- F-covered Si(110) with one adatom bound to each topmost Si, etch step (*Si)(*SiF)2SiF + HF(g) → (*SiF)2SiF2 + *SiH (HF breaking the Si-Si back bond), periodic slab with a lateral area of 1.25 nm²: HSE06-D3(BJ)//r2SCAN+rVV10 (remark: r2SCAN+rVV10 missed its lab check on barriers) activation barrier (from the adsorbed state) 1.68 eV, transition-state energy (relative to the separated reactants) 1.51 eV, reverse barrier 2.08 eV, overall barrier (largest rise from any state to a later one) 1.68 eV